Computed values

crystal, symmetry, method, result
half-Heusler PdTiSb, -, DFT (r2SCAN), average Bader volume of Ti 12.2 Å^3; average Bader volume of Pd 21.2 Å^3; average Bader volume of Sb 26.9 Å^3
rhombohedral cadmium cyanamide, "R-3m, no. 166", DFT (r2SCAN), average Bader volume of Cd 14.8 Å^3; average Bader volume of C 7.0 Å^3; average Bader volume of N 15.5 Å^3